{"formula": "gaseous La(iPrCp)2", "case": "name: bis(isopropylcyclopentadienyl)lanthanum", "xc": "G0W0@ωB97X-D3(BJ)//ωB97X-D3(BJ)", "remark": "not checked against measurements", "binding energy of occupied level 25 counted down from the HOMO, degenerate levels counted once [eV]": 26.5, "binding energy of occupied level 26 counted down from the HOMO, degenerate levels counted once [eV]": 26.8}